Calculated properties

crystal; space group; functional; elastic shear modulus [GPa]; tensile modulus [GPa]
tetragonal Sc4AsS4; I4/m, #87; r2SCAN+rVV10; 55; 135
hexagonal Hf5Pt2Cu3In3Sn2; P63mc, #186; r2SCAN+rVV10; 66; 168